Calculated properties

t-Hf0.5Zr0.5O2 (001) slab in vacuum (P42/nmc, 6 cation layers), orientation referred to a 3.6 × 3.6 × 5.2 Å cell, alternate Hf and Zr planes, in-plane dimensions relaxed with areas kept as cut, clean slab / PBEsol on r2SCAN+rVV10 geometries (remark: not checked against measurements; the film left that phase as it relaxed, and what it became depends on the search) / surface excess energy per unit area relative to the parent crystal, averaged over both sides: 0.768 J/m² / E_rel (reference: bulk monoclinic P21/c): 311.4 meV per cation